First-principles data

At the r²SCAN+U level, CrRuF8 in P-1 shows a V/N of 12 Å^3/atom.
According to r2SCAN meta-GGA, RaSrLuTaO6 in R3 has a V/N of 15 Å^3/atom.